We ran r2SCAN meta-GGA on bulk Si + 1 As + 3 Si (q = +2, config. 858849) and found that its ΔE vs. initial structure is -2.37 eV.